Computed values

RPBE//r²SCAN+rVV10 predicts that the reaction CaBr* + F* → Ca vacancy + CaFBr(g) at a top Ca atom (originally bonded to 7 F) on CaF2 (111) (1.52 nm^2 surface supercell) (remark: not checked against measurements) has a desorption energy of the etch product of 4.45 eV.